Relaxed structures from a DFT study of Cl on C's site at the C core of the basal 90° Shockley partial in SiC (P63mc)

They can include metastable forms and reference structures, such as a clean host or a free molecule. Learned potentials proposed many of the starting structures, and made any amorphous part.

The defect in the dipole's cell (C447ClSi448, charge +1), relaxed in r2SCAN:
896
Lattice="19.5304 -20.1947 -1.4829 17.7455 20.1947 1.5496 0 0 12.3107" pbc="T T T"
Si 5.279 -2.268 -0.057
C 19.095 -17.971 -0.025
Si 20.887 -17.343 -0.02
C 20.979 -15.451 -0.002
C 15.687 -15.424 -0.011
Si 17.459 -14.8 -0.003
Si 22.768 -14.821 0.007
C 17.498 -12.908 0.016
C 22.813 -12.92 0.028
Si 15.735 -12.275 0.015
Si 21.039 -12.284 0.025
Si 26.388 -12.313 0.048
C 10.429 -10.412 0.023
C 15.737 -10.396 0.032
C 21.052 -10.39 0.041
Si 13.965 -9.779 0.031
Si 19.272 -9.759 0.04
C 8.648 -7.944 0.007
C 13.944 -7.9 0.047
Si 10.424 -7.355 0.035
C 31.81 -5.318 0.029
Si 6.909 -4.898 0.011
Si 28.178 -4.576 0.036
C 6.962 -3.016 -0.02
C 33.731 -2.812 -0.002
C 28.169 -2.603 0.002
Si 31.962 -2.15 -0.02
C 26.398 -10.398 0.053
Si 24.619 -9.747 0.051
C 19.252 -7.864 0.057
C 24.616 -7.831 0.064
C 29.971 -7.827 0.052
Si 15.7 -7.258 0.055
Si 21.024 -7.23 0.064
Si 26.399 -7.178 0.066
C 10.414 -5.499 0.056
C 15.649 -5.375 0.077
C 20.972 -5.339 0.083
C 26.384 -5.257 0.08
Si 12.146 -4.812 0.074
Si 17.398 -4.727 0.083
Si 22.741 -4.693 0.092
C 12.077 -2.924 0.109
C 17.284 -2.835 0.105
C 22.625 -2.799 0.122
Si 10.315 -2.387 0.147
Si 15.491 -2.218 0.109
Si 20.8 -2.187 0.113
Si 26.227 -2.075 0.131
C 15.27 -0.333 0.137
C 20.584 -0.303 0.132
Si 7.141 0.342 0.077
Si 18.78 0.323 0.118
Si 13.443 0.276 0.173
Si 24.051 0.37 0.192
C 25.844 -0.22 0.299
C 9.868 -0.558 0.399
C 8.255 -0.562 1.152
C 29.618 -0.195 1.304
Si 31.406 0.386 1.427
Si 18.236 -17.331 1.516
C 23.647 -15.463 1.547
C 18.325 -15.441 1.533
Si 14.831 -14.776 1.531
Si 20.104 -14.809 1.54
Si 7.768 -7.362 1.548
C 7.779 -5.503 1.539
C 4.407 -2.883 1.48
C 30.996 -2.76 1.532
Si 7.878 -2.399 1.483
Si 2.679 -2.218 1.477
Si 34.659 -2.186 1.531
Si 29.206 -2.051 1.501
C 2.858 -0.32 1.457
C 34.87 -0.292 1.495
Si 4.634 0.306 1.457
Si 36.667 0.333 1.512
C 4.903 2.193 1.466
C 31.583 2.275 1.501
Si 6.737 2.816 1.495
Si 33.355 2.882 1.516
Si 28.165 3.022 1.526
C 6.806 4.697 1.512
C 28.178 4.871 1.541
Si 29.947 5.452 1.54
C 12.205 9.775 1.549
Si 10.429 10.437 1.543
C 15.797 12.309 1.532
C 21.093 12.28 1.539
Si 17.579 12.929 1.531
Si 22.862 12.874 1.543
Si 12.239 12.973 1.529
C 17.638 14.823 1.512
C 22.89 14.754 1.525
Si 19.424 15.449 1.51
Si 14.093 15.484 1.507
C 19.544 17.349 1.483
Si 17.796 17.994 1.479
C 14.856 -12.893 1.551
C 20.15 -12.912 1.56
C 25.484 -12.938 1.583
Si 13.091 -12.271 1.551
Si 18.381 -12.281 1.559
Si 23.708 -12.289 1.573
C 13.088 -10.404 1.566
C 18.389 -10.394 1.575
C 23.724 -10.387 1.586
Si 11.315 -9.806 1.564
Si 16.614 -9.764 1.575
Si 21.941 -9.752 1.584
Si 27.291 -9.746 1.595
C 11.303 -7.941 1.573
C 16.591 -7.875 1.591
C 21.929 -7.85 1.6
C 27.295 -7.82 1.602
Si 13.058 -7.296 1.586
Si 18.355 -7.242 1.598
Si 23.708 -7.209 1.606
Si 29.078 -7.171 1.59
C 13.021 -5.421 1.609
C 18.299 -5.355 1.618
C 23.668 -5.311 1.625
C 29.091 -5.237 1.577
Si 9.544 -4.917 1.599
Si 14.758 -4.751 1.618
Si 20.058 -4.713 1.626
Si 30.921 -4.661 1.565
Si 25.447 -4.646 1.63
C 14.653 -2.858 1.644
C 19.941 -2.821 1.648
Si 18.134 -2.201 1.644
C 10.504 2.083 1.637
C 15.945 2.202 1.634
C 21.254 2.23 1.639
C 26.43 2.391 1.637
Si 12.31 2.768 1.63
Si 17.708 2.838 1.629
Si 22.99 2.877 1.642
C 12.236 4.669 1.595
C 17.618 4.727 1.605
C 22.924 4.763 1.608
Si 8.626 5.289 1.56
Si 14.023 5.33 1.595
Si 19.382 5.365 1.603
Si 24.665 5.432 1.595
C 8.635 7.217 1.553
C 13.992 7.238 1.575
C 19.34 7.258 1.582
C 24.644 7.304 1.578
C 29.954 7.322 1.559
Si 12.204 7.862 1.565
Si 17.559 7.878 1.576
Si 22.87 7.894 1.579
Si 28.18 7.923 1.563
C 17.55 9.77 1.557
C 22.856 9.769 1.564
Si 15.775 10.406 1.551
Si 21.085 10.392 1.558
Si 26.398 10.381 1.566
C 9.548 -3.082 1.653
C 25.354 -2.746 1.667
Si 12.87 -2.258 1.659
Si 23.492 -2.156 1.665
C 12.57 -0.378 1.731
C 17.932 -0.315 1.658
C 23.225 -0.278 1.716
Si 16.12 0.309 1.663
Si 21.427 0.339 1.674
Si 10.695 0.186 1.847
Si 26.624 0.545 1.881
Si 7.456 0.22 2.811
Si 28.83 0.549 2.807
C 5.582 -0.358 2.914
C 6.994 -2.982 3.016
Si 5.312 -2.258 3.003
C 32.231 -0.263 2.981
Si 2.024 0.326 2.997
Si 34.026 0.349 3.029
C 7.669 2.114 2.991
C 2.221 2.216 3.004
C 29.007 2.396 3.043
Si 4.028 2.842 3.009
Si 30.764 2.944 3.047
C 14.971 14.84 3.049
Si 16.77 15.463 3.047
C 16.887 17.362 3.024
C 19.092 -17.969 3.055
Si 20.884 -17.339 3.061
C 15.686 -15.424 3.067
C 20.977 -15.448 3.079
Si 17.458 -14.8 3.075
Si 22.766 -14.818 3.087
C 17.498 -12.907 3.094
C 22.812 -12.917 3.107
Si 15.735 -12.275 3.093
Si 21.038 -12.283 3.103
Si 26.389 -12.309 3.128
C 10.43 -10.414 3.1
C 15.736 -10.396 3.109
C 21.051 -10.39 3.119
C 26.399 -10.395 3.132
Si 13.964 -9.778 3.108
Si 19.272 -9.759 3.118
Si 24.619 -9.746 3.129
C 8.65 -7.953 3.088
C 13.943 -7.899 3.123
C 19.252 -7.863 3.134
C 24.616 -7.831 3.142
C 29.971 -7.826 3.13
Si 10.424 -7.358 3.113
Si 15.7 -7.258 3.132
Si 21.024 -7.23 3.141
Si 26.399 -7.177 3.144
C 10.414 -5.506 3.132
C 31.81 -5.318 3.107
Si 6.927 -4.86 3.061
Si 28.179 -4.576 3.114
C 33.73 -2.813 3.076
C 28.169 -2.603 3.079
Si 31.961 -2.15 3.058
C 34.2 2.239 3.054
Si 9.549 2.696 3.136
C 9.525 4.626 3.114
C 14.939 4.71 3.139
C 20.279 4.739 3.147
C 25.546 4.834 3.135
C 30.811 4.818 3.074
Si 5.919 5.35 3.051
Si 11.323 5.297 3.126
Si 16.714 5.353 3.138
Si 22.033 5.382 3.143
Si 27.301 5.467 3.091
C 11.31 7.219 3.107
C 16.672 7.252 3.118
C 21.997 7.269 3.121
C 27.295 7.329 3.1
Si 9.531 7.866 3.093
Si 14.886 7.872 3.111
Si 20.22 7.882 3.118
Si 25.521 7.913 3.113
C 9.536 9.787 3.082
C 14.881 9.771 3.092
C 20.206 9.767 3.1
C 25.512 9.777 3.106
Si 13.104 10.415 3.086
Si 18.435 10.401 3.093
Si 23.737 10.383 3.102
C 13.124 12.327 3.07
C 18.453 12.298 3.074
C 23.737 12.258 3.085
Si 14.916 12.943 3.068
Si 20.226 12.913 3.075
C 20.277 14.804 3.056
Si 22.05 15.412 3.061
C 15.649 -5.375 3.152
C 20.972 -5.339 3.161
C 26.384 -5.257 3.158
Si 12.144 -4.818 3.152
Si 17.398 -4.727 3.159
Si 22.741 -4.693 3.17
C 12.085 -2.932 3.19
C 17.284 -2.835 3.18
C 22.627 -2.799 3.198
Si 10.324 -2.406 3.223
Si 15.49 -2.218 3.184
Si 20.801 -2.187 3.189
Si 26.227 -2.075 3.209
C 15.264 -0.333 3.205
C 20.588 -0.303 3.207
Si 13.435 0.278 3.241
Si 18.786 0.324 3.191
C 13.251 2.17 3.176
C 18.613 2.216 3.171
C 23.869 2.261 3.187
Si 15.028 2.818 3.167
Si 20.363 2.852 3.173
Si 25.571 2.971 3.174
Si 24.051 0.37 3.27
C 25.844 -0.22 3.377
C 9.894 -0.572 3.508
C 8.311 -0.566 4.188
C 29.617 -0.195 4.382
C 4.425 -2.877 4.548
Si 7.892 -2.398 4.532
Si 2.698 -2.215 4.547
C 2.912 -0.318 4.513
Si 4.733 0.3 4.479
Si 31.405 0.386 4.506
C 4.925 2.189 4.53
Si 6.766 2.78 4.537
C 17.977 19.891 4.543
Si 18.234 -17.33 4.594
C 23.652 -15.467 4.621
C 18.323 -15.44 4.612
Si 14.831 -14.776 4.609
Si 20.103 -14.808 4.619
C 14.857 -12.893 4.629
C 20.149 -12.911 4.638
Si 13.092 -12.272 4.629
Si 18.38 -12.281 4.637
C 13.089 -10.405 4.643
Si 11.315 -9.807 4.642
Si 7.767 -7.354 4.62
C 7.78 -5.495 4.605
Si 30.921 -4.661 4.643
C 30.996 -2.76 4.61
Si 34.658 -2.186 4.611
Si 29.206 -2.051 4.579
C 34.866 -0.292 4.576
Si 36.661 0.335 4.595
C 31.583 2.275 4.578
Si 33.354 2.883 4.594
Si 28.165 3.022 4.603
C 6.815 4.682 4.581
C 28.178 4.87 4.619
Si 8.628 5.292 4.638
Si 29.948 5.451 4.618
C 8.635 7.22 4.631
C 29.954 7.321 4.637
Si 12.206 7.865 4.643
Si 28.181 7.921 4.64
C 12.206 9.777 4.627
C 17.55 9.771 4.635
C 22.856 9.767 4.643
Si 10.429 10.438 4.621
Si 15.775 10.406 4.628
Si 21.087 10.394 4.636
Si 26.399 10.377 4.646
C 15.796 12.308 4.61
C 21.096 12.282 4.617
Si 17.578 12.929 4.609
Si 22.867 12.881 4.62
Si 12.239 12.973 4.607
C 17.636 14.822 4.591
C 22.902 14.761 4.601
Si 19.421 15.447 4.591
Si 14.093 15.484 4.585
C 19.536 17.345 4.569
Si 17.791 17.994 4.563
C 25.487 -12.944 4.659
Si 23.71 -12.291 4.651
C 18.389 -10.393 4.653
C 23.725 -10.388 4.664
Si 16.614 -9.764 4.652
Si 21.942 -9.753 4.662
Si 27.291 -9.746 4.673
C 11.305 -7.945 4.65
C 16.591 -7.876 4.668
C 21.929 -7.851 4.678
C 27.296 -7.819 4.68
Si 13.059 -7.299 4.663
Si 18.355 -7.243 4.675
Si 23.708 -7.209 4.684
Si 29.078 -7.171 4.668
C 13.024 -5.425 4.684
C 18.3 -5.356 4.694
C 23.667 -5.311 4.703
C 29.091 -5.237 4.655
Si 9.547 -4.92 4.674
Si 14.76 -4.753 4.695
Si 20.059 -4.714 4.703
Si 25.447 -4.646 4.707
C 9.559 -3.09 4.729
C 14.662 -2.86 4.72
C 19.943 -2.822 4.724
C 25.354 -2.746 4.744
Si 12.882 -2.26 4.736
Si 18.138 -2.201 4.719
Si 23.491 -2.157 4.743
C 17.941 -0.316 4.727
Si 16.136 0.31 4.729
C 10.518 2.087 4.707
C 15.95 2.203 4.707
C 21.253 2.23 4.717
C 26.43 2.391 4.715
Si 12.319 2.772 4.705
Si 17.711 2.839 4.705
Si 22.99 2.877 4.72
C 12.241 4.673 4.671
C 17.62 4.728 4.682
C 22.923 4.763 4.686
Si 14.027 5.333 4.673
Si 19.384 5.365 4.681
Si 24.665 5.432 4.673
C 13.993 7.24 4.652
C 19.341 7.259 4.66
C 24.644 7.303 4.655
Si 17.56 7.879 4.654
Si 22.87 7.893 4.657
C 12.596 -0.376 4.805
C 23.224 -0.278 4.794
Si 21.426 0.339 4.752
Si 10.726 0.189 4.937
Si 26.623 0.545 4.959
Si 7.494 0.211 5.809
Si 28.829 0.549 5.885
C 5.619 -0.358 5.975
C 19.095 -17.969 6.13
Si 20.889 -17.341 6.133
C 15.686 -15.424 6.145
Si 6.933 -4.855 6.126
C 7.01 -2.977 6.087
Si 5.329 -2.254 6.068
Si 31.96 -2.15 6.137
C 32.229 -0.263 6.059
Si 2.055 0.324 6.057
Si 34.023 0.35 6.108
C 7.688 2.105 6.055
C 2.231 2.215 6.076
C 34.198 2.24 6.132
C 29.007 2.396 6.121
Si 4.042 2.835 6.071
Si 30.764 2.944 6.125
Si 5.925 5.34 6.119
C 13.124 12.327 6.148
Si 14.916 12.943 6.146
C 14.97 14.839 6.128
C 20.283 14.806 6.132
Si 22.06 15.418 6.131
Si 16.769 15.463 6.126
C 16.885 17.361 6.105
C 20.979 -15.449 6.154
Si 17.458 -14.799 6.153
Si 22.769 -14.822 6.161
C 17.498 -12.907 6.172
C 22.813 -12.92 6.184
Si 15.735 -12.275 6.171
Si 21.039 -12.284 6.181
Si 26.39 -12.313 6.204
C 10.43 -10.414 6.178
C 15.737 -10.397 6.187
C 21.052 -10.39 6.197
C 26.399 -10.398 6.209
Si 13.965 -9.78 6.186
Si 19.272 -9.759 6.196
Si 24.619 -9.747 6.206
C 8.65 -7.951 6.162
C 13.945 -7.902 6.2
C 19.252 -7.864 6.212
C 24.616 -7.831 6.22
C 29.971 -7.827 6.208
Si 10.426 -7.359 6.189
Si 15.701 -7.26 6.209
Si 21.024 -7.23 6.219
Si 26.399 -7.177 6.222
C 10.418 -5.51 6.208
C 15.653 -5.377 6.228
C 20.972 -5.34 6.238
C 26.384 -5.257 6.236
C 31.809 -5.318 6.185
Si 12.15 -4.821 6.227
Si 17.401 -4.729 6.236
Si 22.741 -4.693 6.248
Si 28.178 -4.576 6.192
C 33.729 -2.813 6.155
C 28.169 -2.602 6.157
C 13.268 2.174 6.246
C 18.611 2.215 6.25
Si 9.569 2.697 6.206
Si 15.036 2.822 6.242
C 9.531 4.628 6.188
C 14.944 4.714 6.216
C 20.279 4.738 6.225
C 25.546 4.834 6.213
C 30.811 4.817 6.152
Si 11.328 5.3 6.202
Si 16.717 5.355 6.216
Si 22.033 5.382 6.221
Si 27.301 5.467 6.169
C 11.312 7.221 6.184
C 16.674 7.253 6.196
C 21.997 7.269 6.2
C 27.296 7.328 6.177
Si 9.532 7.867 6.17
Si 14.887 7.873 6.189
Si 20.221 7.882 6.196
Si 25.521 7.912 6.191
C 9.536 9.788 6.161
C 14.882 9.772 6.17
C 20.207 9.768 6.178
C 25.511 9.774 6.185
Si 13.104 10.416 6.164
Si 18.436 10.402 6.171
Si 23.738 10.384 6.179
C 18.454 12.299 6.152
C 23.739 12.259 6.162
Si 20.229 12.915 6.152
C 12.098 -2.937 6.264
C 17.293 -2.837 6.255
C 22.626 -2.8 6.276
Si 10.341 -2.406 6.286
Si 15.504 -2.219 6.257
Si 20.8 -2.187 6.267
Si 26.226 -2.075 6.287
C 15.305 -0.333 6.267
C 20.585 -0.304 6.286
Si 13.498 0.28 6.293
Si 18.782 0.322 6.27
Si 24.05 0.37 6.348
C 23.868 2.261 6.265
Si 20.362 2.851 6.251
Si 25.57 2.971 6.252
C 25.844 -0.22 6.455
C 9.93 -0.565 6.564
C 8.351 -0.562 7.224
C 29.616 -0.195 7.46
Si 4.745 0.298 7.533
C 4.435 -2.873 7.62
Si 7.919 -2.396 7.593
Si 2.704 -2.215 7.62
C 2.925 -0.318 7.585
Si 31.404 0.386 7.584
C 4.934 2.186 7.601
Si 6.77 2.784 7.591
C 19.546 17.348 7.641
Si 17.799 17.995 7.637
C 17.995 19.891 7.613
Si 18.236 -17.331 7.67
C 23.654 -15.472 7.696
C 18.324 -15.44 7.689
Si 14.83 -14.776 7.687
Si 20.104 -14.809 7.695
C 14.856 -12.893 7.706
C 20.149 -12.912 7.715
C 25.487 -12.948 7.735
Si 13.092 -12.271 7.707
Si 18.381 -12.281 7.714
Si 23.711 -12.293 7.727
C 13.089 -10.405 7.721
C 18.389 -10.394 7.731
C 23.725 -10.39 7.741
Si 11.315 -9.807 7.719
Si 16.614 -9.764 7.73
Si 21.942 -9.754 7.74
C 11.305 -7.944 7.728
C 16.59 -7.876 7.747
Si 7.769 -7.356 7.693
Si 13.061 -7.3 7.74
Si 29.078 -7.171 7.745
C 7.786 -5.495 7.675
C 29.091 -5.237 7.733
Si 9.556 -4.917 7.746
Si 30.921 -4.661 7.721
C 30.995 -2.76 7.688
Si 34.66 -2.186 7.687
Si 29.205 -2.051 7.657
C 34.871 -0.292 7.651
Si 36.669 0.335 7.666
C 31.582 2.275 7.657
Si 33.354 2.883 7.672
Si 28.165 3.022 7.681
C 6.822 4.677 7.657
C 12.249 4.678 7.747
C 28.178 4.87 7.697
Si 8.635 5.288 7.712
Si 14.031 5.336 7.75
Si 29.947 5.452 7.696
C 8.636 7.217 7.708
C 13.995 7.242 7.73
C 19.341 7.259 7.738
C 24.644 7.303 7.734
C 29.954 7.321 7.715
Si 12.207 7.864 7.721
Si 17.56 7.879 7.732
Si 22.87 7.894 7.735
Si 28.181 7.921 7.718
C 12.206 9.777 7.705
C 17.55 9.771 7.713
C 22.856 9.768 7.72
Si 10.429 10.438 7.699
Si 15.775 10.406 7.706
Si 21.088 10.395 7.714
Si 26.399 10.378 7.722
C 15.797 12.309 7.688
C 21.098 12.284 7.694
Si 17.58 12.929 7.687
Si 22.869 12.884 7.695
Si 12.239 12.973 7.685
C 17.639 14.823 7.668
C 22.907 14.765 7.676
Si 19.426 15.449 7.665
Si 14.093 15.484 7.663
Si 27.292 -9.747 7.751
C 21.929 -7.851 7.756
C 27.296 -7.82 7.757
Si 18.355 -7.243 7.754
Si 23.708 -7.209 7.762
C 13.03 -5.43 7.759
C 18.3 -5.356 7.773
C 23.667 -5.311 7.781
Si 14.766 -4.755 7.771
Si 20.059 -4.714 7.781
Si 25.446 -4.646 7.785
C 9.574 -3.09 7.795
C 14.678 -2.865 7.794
C 19.942 -2.822 7.803
C 25.353 -2.746 7.822
Si 12.905 -2.262 7.805
Si 18.137 -2.202 7.799
Si 23.49 -2.157 7.821
C 12.695 -0.377 7.823
C 17.936 -0.317 7.811
Si 16.128 0.307 7.814
Si 21.424 0.338 7.831
C 10.549 2.09 7.766
C 15.946 2.201 7.789
C 21.252 2.23 7.796
C 26.43 2.391 7.793
Si 12.33 2.778 7.775
Si 17.708 2.837 7.785
Si 22.989 2.877 7.798
C 17.619 4.727 7.76
C 22.923 4.762 7.764
Si 19.383 5.365 7.759
Si 24.665 5.432 7.751
C 23.223 -0.278 7.872
Si 10.871 0.186 7.947
Si 26.623 0.545 8.037
Si 7.508 0.285 8.721
C 5.641 -0.351 9.042
Si 28.829 0.549 8.963
Si 5.324 -2.247 9.141
C 32.231 -0.263 9.136
Si 2.054 0.324 9.126
C 7.702 2.103 9.136
C 2.233 2.213 9.149
Si 4.042 2.831 9.144
C 19.096 -17.97 9.206
Si 20.89 -17.343 9.209
C 20.98 -15.451 9.231
C 15.687 -15.424 9.222
Si 17.459 -14.8 9.23
Si 22.77 -14.824 9.238
C 17.498 -12.908 9.249
Si 15.735 -12.275 9.249
C 8.649 -7.943 9.242
Si 6.925 -4.879 9.183
C 7.012 -2.974 9.15
C 33.73 -2.813 9.231
C 28.168 -2.603 9.235
Si 31.961 -2.15 9.214
Si 34.026 0.35 9.183
C 34.2 2.239 9.209
C 29.007 2.396 9.199
Si 30.764 2.944 9.203
C 30.811 4.818 9.23
Si 5.926 5.335 9.196
Si 27.301 5.467 9.247
Si 9.532 7.864 9.248
C 9.536 9.785 9.238
C 14.882 9.772 9.248
Si 13.104 10.415 9.242
Si 18.437 10.402 9.249
C 13.124 12.327 9.226
C 18.455 12.299 9.229
C 23.74 12.262 9.239
Si 14.916 12.943 9.223
Si 20.23 12.916 9.228
C 14.971 14.84 9.205
C 20.285 14.808 9.208
Si 22.061 15.421 9.202
Si 16.771 15.463 9.202
C 16.888 17.362 9.18
C 22.813 -12.922 9.26
Si 21.039 -12.284 9.258
Si 26.39 -12.315 9.28
C 10.429 -10.412 9.256
C 15.737 -10.396 9.265
C 21.052 -10.391 9.274
C 26.399 -10.399 9.286
Si 13.965 -9.779 9.264
Si 19.272 -9.759 9.274
Si 24.619 -9.748 9.284
C 13.944 -7.9 9.28
C 19.252 -7.864 9.29
C 24.616 -7.832 9.297
C 29.971 -7.827 9.285
Si 10.428 -7.358 9.266
Si 15.701 -7.259 9.288
Si 21.024 -7.23 9.297
Si 26.399 -7.178 9.299
C 10.424 -5.506 9.283
C 15.651 -5.377 9.309
C 20.971 -5.34 9.317
C 26.384 -5.257 9.313
C 31.81 -5.318 9.262
Si 12.161 -4.819 9.3
Si 17.399 -4.728 9.316
Si 22.74 -4.693 9.325
Si 28.178 -4.576 9.27
C 12.112 -2.953 9.334
C 17.289 -2.837 9.337
Si 10.37 -2.343 9.32
Si 15.497 -2.221 9.341
Si 20.799 -2.187 9.346
C 13.252 2.166 9.333
C 18.61 2.215 9.329
C 23.868 2.261 9.343
Si 9.586 2.681 9.268
Si 15.028 2.816 9.324
Si 20.361 2.851 9.329
Si 25.57 2.971 9.329
C 9.534 4.617 9.263
C 14.94 4.709 9.295
C 20.279 4.738 9.303
C 25.546 4.834 9.291
Si 11.329 5.295 9.278
Si 16.714 5.352 9.295
Si 22.033 5.382 9.299
C 11.312 7.218 9.261
C 16.673 7.252 9.274
C 21.997 7.269 9.278
C 27.295 7.329 9.255
Si 14.887 7.873 9.267
Si 20.22 7.883 9.274
Si 25.521 7.913 9.269
C 20.207 9.768 9.255
C 25.512 9.777 9.263
Si 23.738 10.385 9.256
C 22.625 -2.799 9.355
Si 26.226 -2.075 9.364
C 10.217 -0.546 9.427
C 15.283 -0.336 9.364
C 20.584 -0.304 9.365
Si 13.461 0.27 9.386
Si 18.78 0.322 9.351
Si 24.05 0.37 9.425
C 25.843 -0.22 9.532
C 29.618 -0.195 10.537
Si 4.724 0.301 10.62
Si 18.237 -17.332 10.747
C 4.432 -2.867 10.697
Si 7.838 -2.749 10.743
Si 2.696 -2.215 10.696
Si 29.206 -2.051 10.734
Cl 8.025 -0.502 10.662
C 2.913 -0.319 10.657
C 34.871 -0.292 10.727
Si 36.669 0.334 10.741
Si 31.406 0.386 10.661
C 4.924 2.181 10.68
C 31.583 2.275 10.734
Si 6.753 2.769 10.684
Si 33.355 2.883 10.749
C 6.818 4.667 10.731
C 17.64 14.824 10.745
Si 19.426 15.45 10.741
Si 14.093 15.484 10.74
C 19.548 17.348 10.714
Si 17.8 17.995 10.712
C 17.996 19.891 10.686
C 23.651 -15.471 10.774
C 18.325 -15.441 10.766
Si 14.831 -14.776 10.764
Si 20.105 -14.81 10.773
C 14.856 -12.893 10.784
C 20.15 -12.913 10.793
C 25.487 -12.946 10.811
Si 13.091 -12.271 10.784
Si 18.381 -12.282 10.792
Si 23.71 -12.292 10.804
C 13.088 -10.404 10.8
C 18.389 -10.394 10.808
C 23.725 -10.39 10.818
Si 11.315 -9.805 10.798
Si 16.614 -9.764 10.808
Si 21.942 -9.753 10.817
Si 27.291 -9.748 10.828
C 11.304 -7.942 10.808
C 16.59 -7.875 10.825
C 21.929 -7.851 10.833
C 27.296 -7.821 10.835
Si 7.77 -7.347 10.774
Si 13.059 -7.297 10.821
Si 18.355 -7.242 10.832
Si 23.708 -7.209 10.839
Si 29.078 -7.172 10.823
C 7.783 -5.463 10.764
C 13.024 -5.425 10.845
C 29.091 -5.237 10.81
Si 9.579 -4.918 10.819
Si 30.921 -4.661 10.798
C 30.996 -2.76 10.765
Si 34.66 -2.186 10.764
Si 28.165 3.022 10.759
C 12.239 4.668 10.827
C 17.618 4.726 10.839
C 22.923 4.763 10.842
C 28.178 4.871 10.775
Si 8.631 5.278 10.787
Si 14.025 5.33 10.828
Si 19.382 5.365 10.837
Si 24.665 5.432 10.829
Si 29.947 5.452 10.773
C 8.636 7.211 10.785
C 13.992 7.238 10.808
C 19.34 7.258 10.815
C 24.644 7.304 10.811
C 29.954 7.322 10.792
Si 12.205 7.861 10.799
Si 17.559 7.878 10.81
Si 22.87 7.895 10.813
Si 28.18 7.923 10.796
C 12.206 9.775 10.783
C 17.55 9.771 10.791
C 22.857 9.77 10.798
Si 10.429 10.437 10.776
Si 15.775 10.406 10.784
Si 21.087 10.395 10.791
Si 26.399 10.382 10.801
C 15.798 12.309 10.765
C 21.098 12.285 10.772
Si 17.58 12.93 10.764
Si 22.868 12.881 10.772
Si 12.239 12.973 10.762
C 22.903 14.766 10.752
C 18.299 -5.356 10.852
C 23.667 -5.311 10.858
Si 14.761 -4.752 10.852
Si 20.058 -4.714 10.859
Si 25.446 -4.646 10.863
C 9.581 -3.054 10.861
C 14.662 -2.861 10.879
C 19.941 -2.821 10.882
C 25.354 -2.746 10.9
Si 12.881 -2.262 10.884
Si 18.135 -2.202 10.879
Si 23.491 -2.157 10.898
C 17.932 -0.316 10.892
Si 16.121 0.308 10.899
Si 21.425 0.339 10.908
C 10.506 2.082 10.861
C 15.944 2.201 10.869
C 21.253 2.23 10.873
C 26.43 2.391 10.87
Si 12.312 2.766 10.862
Si 17.707 2.837 10.863
Si 22.99 2.877 10.875
C 12.62 -0.382 10.969
C 23.223 -0.278 10.95
Si 10.752 0.18 10.976
Si 26.624 0.545 11.114
Si 28.83 0.549 12.04
C 5.448 -0.355 12.22
C 32.232 -0.263 12.213
Si 2.045 0.322 12.21
C 2.229 2.211 12.229
Si 4.035 2.833 12.231
Si 34.027 0.349 12.26
C 7.62 2.13 12.255
C 34.2 2.239 12.286
C 29.007 2.396 12.276
Si 30.764 2.944 12.28
C 9.518 4.609 12.346
C 30.811 4.818 12.307
Si 5.923 5.338 12.273
Si 27.301 5.468 12.324
C 11.308 7.214 12.339
C 27.295 7.33 12.333
Si 9.53 7.863 12.325
Si 14.885 7.871 12.344
Si 25.521 7.914 12.346
C 9.536 9.785 12.315
C 14.881 9.771 12.326
C 20.206 9.767 12.332
C 25.512 9.778 12.34
Si 13.104 10.415 12.319
Si 18.436 10.402 12.326
Si 23.739 10.387 12.334
C 13.124 12.327 12.304
C 18.455 12.3 12.306
C 23.741 12.268 12.318
Si 14.916 12.943 12.301
Si 20.229 12.915 12.307
C 14.971 14.84 12.282
C 20.285 14.809 12.286
Si 22.061 15.418 12.285
Si 16.771 15.463 12.279
C 16.888 17.362 12.255
C 13.248 2.168 12.414
C 18.611 2.215 12.406
C 23.869 2.261 12.42
Si 9.55 2.674 12.371
Si 15.026 2.817 12.402
Si 20.362 2.852 12.406
Si 25.571 2.972 12.407
C 14.938 4.709 12.373
C 20.279 4.739 12.38
C 25.546 4.834 12.368
Si 11.32 5.289 12.357
Si 16.713 5.352 12.372
Si 22.033 5.382 12.376
C 16.672 7.251 12.351
C 21.997 7.269 12.355
Si 20.22 7.882 12.351
C 17.99 19.89 13.763
